DFT results

r²SCAN predicts that monoclinic AgIn (space group P21/m) has a plasma frequency ωp of 7.44 eV, a vF,rms of 12.6 ×10⁵ m/s, a bulk resistivity × electron mean free path of 11.6 ×10⁻¹⁶ Ω m², a minimum plasma frequency of 6.58 eV, an ωp,max of 7.99 eV and a figure of merit ρλ along the optimal transport axis of 10.3 ×10⁻¹⁶ Ω m².

r²SCAN gives orthorhombic La2AgAu3 (space group Imm2) a 5d orbital population per Au atom (occupied states) of 9.6 and a centre of gravity of the occupied Au 5d states with respect to the Fermi energy of -4.89 eV.

r²SCAN gives hexagonal Nd3NiAlS7 (space group P63) an average partial charge on neodymium by Bader partitioning of 1.99 e, an average partial charge on nickel by Bader partitioning of 0.82 e, an average partial charge on aluminum by Bader partitioning of 2.36 e and an average partial charge on sulfur by Bader partitioning of -1.31 e.

r2SCAN+rVV10 predicts that rhombohedral NiPtTe3 (space group R-3m) has a Ni 3d contribution to N(EF) in states per eV per Ni atom of 0.54, a Pt 5d contribution to N(EF) in states per eV per Pt atom of 0.18, a Te 5s contribution to N(EF) in states per eV per Te atom of 0.021 and a Te 5p contribution to N(EF) in states per eV per Te atom of 0.32.

r²SCAN predicts that monoclinic ZrTi2Ni4P4 (space group Pm) has a 3p orbital population per P atom (occupied states) of 3.9 and a centre of gravity of the occupied P 3p states with respect to the Fermi energy of -4.74 eV.

r²SCAN gives RhZn2 (space group Fddd) an unscreened intraband plasma energy of 5.14 eV, a minimum unscreened plasma energy over polarizations of 3.89 eV, a lowest-energy plasmon of 15.34 eV, an αs (opaque sample) of 43 %, a fraction of daylight transmitted by a 10-nm-thick film of 25 % and a hyperbolic bandwidth of 0.00 eV.

r2SCAN+SOC gives triclinic GaPSe2S2 (space group P1) a r2SCAN Eg w/ SOC of 2.08 eV.

r²SCAN predicts that tetragonal Y3ZrAg2 (space group P4/mmm) has a (ρλ)_max (worst transport axis) of 21.9 ×10⁻¹⁶ Ω m².

r2SCAN+U gives monoclinic NaTaVO5 (space group C2/c) a zz component of the Na electric-field-gradient tensor in its principal axis system of 1.28 ×10²¹ V/m², a Na quadrupolar asymmetry parameter ηQ of 0.50, an unsigned quadrupole coupling constant (QCC) of Na of 3.21 MHz, a maximum sodium nuclear quadrupole resonance (NQR) frequency of 1.67 MHz, a zz component of the Ta electric-field-gradient tensor in its principal axis system of -16.4 ×10²¹ V/m² and a Ta quadrupolar asymmetry parameter ηQ of 0.19.

r²SCAN gives MgAuGa3 (space group P21/m) a closest Ga–Ga contact distance of 2.51 Å, a dNN(Au–Ga) of 2.58 Å and a dNN(Mg–Au) of 2.83 Å.

r2SCAN+rVV10 gives triclinic C16H12Cl2O4 (space group P-1) a dNN(C–H) of 1.08 Å, a dNN(C–O) of 1.21 Å, a closest C–C contact distance of 1.38 Å and a dNN(C–Cl) of 1.73 Å.

r²SCAN predicts that tetragonal Ti3Fe2Rh (space group P4/mmm) has a L* (CIELAB colour) of 77, a CIELAB a* of 3, a CIE 1976 b* coordinate of 2 and a chroma in the CIE L*a*b* colour space of 4.

r²SCAN predicts that tetragonal Sr2CaRh4Sn3 (space group P-4m2) has a G of 28.0 GPa, a Young modulus of 75.8 GPa, a Poisson ratio (ν) of 0.35, a volumetric mass density of 7.19 g/cm3, a hydrostatic bulk modulus of 86.4 GPa and a universal anisotropy of 0.41.

r²SCAN predicts that orthorhombic MgAlH5 (space group C2221) has an average atomic basin volume of magnesium from Bader analysis of 5.9 Å3, an average atomic basin volume of aluminum from Bader analysis of 4.5 Å3 and an average atomic basin volume of hydrogen from Bader analysis of 10.4 Å3.

r2SCAN+rVV10 predicts that tetragonal Sr2CaBiN (space group P4/mmm) has an unsigned quadrupole coupling constant (QCC) of Ca of 10.2 MHz, a maximum calcium nuclear quadrupole resonance (NQR) frequency of 2.18 MHz, a zz component of the Bi electric-field-gradient tensor in its principal axis system of -20.0 ×10²¹ V/m², a Bi quadrupolar asymmetry parameter ηQ of 0.00, an unsigned quadrupole coupling constant (QCC) of Bi of 204 MHz and a maximum bismuth nuclear quadrupole resonance (NQR) frequency of 34.0 MHz.

r2SCAN+rVV10 gives monoclinic YPuI4 (space group P2/m) a DOS at the Fermi level (SOC included) of 0.69 per eV per atom.

r²SCAN gives rhombohedral SrNiZn2 (space group R-3m) an elastic stiffness C11 of 129 GPa, an elastic stiffness C12 of 55.9 GPa, an elastic stiffness C13 of 20.6 GPa, an elastic stiffness C33 of 95.6 GPa, an elastic stiffness C44 of 13.3 GPa and an elastic stiffness C14 of 8.8 GPa.

r²SCAN predicts that tetragonal YScMg (space group P4/nmm) has a maximum magnesium nuclear quadrupole resonance (NQR) frequency of 0.397 MHz.

r²SCAN predicts that orthorhombic Dy3Cu4Sn4 (space group Immm) has a real part of the dielectric function at 633 nm of 5.2 and an Im(ε) at 633 nm of 17.

r²SCAN predicts that tetragonal LiCuO (space group I4/mmm) has a G of 35.7 GPa, a Young modulus of 93.2 GPa, a Poisson ratio (ν) of 0.31, a volumetric mass density of 4.26 g/cm3, a hydrostatic bulk modulus of 77.7 GPa and a universal anisotropy of 0.98.

r2SCAN shifted to the HSE06 gap predicts that rhombohedral Dy(HCO2)3 (space group R3m) has a refractive index in the long-wavelength limit of 1.71, a high-frequency dielectric constant of 2.93, an optical constant n at 589 nm of 1.73, a birefringence in the long-wavelength limit of 0.022, a Δn(589 nm) of 0.026 and a reciprocal dispersive power of 55.

r²SCAN gives TaOs3Be8 (space group P3m1) an interband imaginary permittivity ε″ at 0.5 eV of 60, an interband imaginary permittivity ε″ at 0.75 eV of 45, an interband imaginary permittivity ε″ at 1 eV of 35, an interband imaginary permittivity ε″ at 1.25 eV of 29, an interband imaginary permittivity ε″ at 1.5 eV of 25 and an interband imaginary permittivity ε″ at 2 eV of 25.

r²SCAN predicts that tetragonal Ba15Sr4Ca (space group P4/mmm) has a 5p orbital population per Ba atom (occupied states) of 6.0 and a centre of gravity of the occupied Ba 5p states with respect to the Fermi energy of -14.64 eV.

r2SCAN+U gives Li6Ni5O10 (space group P-1) a 3d orbital population per Ni atom (occupied states) of 8.1, a centre of gravity of the occupied Ni 3d states with respect to the Fermi energy of -3.45 eV, a 2p orbital population per O atom (occupied states) of 5.2 and a centre of gravity of the occupied O 2p states with respect to the Fermi energy of -3.27 eV.